formula  space group  case  expt.  theory  remark  result
Ca2NiAg  P2/m, no. 10  -  -  r2SCAN  the magnetic order is undecided  total magnetic moment per atom 0.0 Bohr magnetons per atom
MoMn3C  P-4m2, no. 115  -  -  r2SCAN  -  mass density 7.62 g/cm3; cohesive energy (E_coh) 4.42 eV per atom; density of states at the Fermi level 0.442 per eV per atom
Sr3V2MoGe3  Pmma, no. 51  -  -  r2SCAN  -  formation energy -0.5 eV per atom
NaAgFe2S4  Pc  -  -  HSE06  -  calculated bandgap 2.2 eV
rock-salt TiN  Fm-3m  -  formation enthalpy -338 kJ/mol (rock-salt (B1), 293 K)  r2SCAN  -  formation energy -2.0 eV per atom
RhTiS3  P3, no. 143  -  -  r2SCAN+rVV10  -  formation energy -1.1 eV per atom
KTiTe2 (121)  P2/c, no. 13  -  -  r2SCAN  -  surface energy γ 0.2 J m⁻²
Bi2AlO5  P1, no. 1  nonmagnetic calculation  -  r2SCAN+U+rVV10  -  formation energy -1.9 eV per atom
Mn2Hf3MoN3  Cmme, no. 67  double counting: following, bands: pbesol, kelvin: 600  -  PBEsol+DMFT at 600 K, paramagnetic  -  PM-state E_gap (DMFT) 0.0 eV; m*/m_band (DMFT) 1.65; γ_DMFT per f.u. 17.6 mJ/(mol K²); largest dynamically screened local magnetic moment along a single axis in the paramagnetic phase (DMFT) 0.73 μB; largest instantaneous local magnetic moment along one axis from DMFT 2.16 μB
rhombohedral dibismuth tritelluride  -  -  cohesive energy 2.34 eV per atom (heats of formation), formation enthalpy -77.4 kJ/mol (298 K)  the RPA on formation and cohesion (on r2SCAN's orbitals)  -  cohesive energy in the random-phase approximation 2.59 eV per atom; RPA-calculated E_form -0.25 eV per atom
disilver selenide  C2/m, no. 12  -  -  DD-r2SCANH with spin-orbit coupling  -  difference between the lowest direct and fundamental band gaps (E_dir − E_g) in DD-r2SCANH 0.10 eV
BaY2SnSe6  P-62m  -  -  r2SCAN  -  total magnetic moment per atom 0.0 Bohr magnetons per atom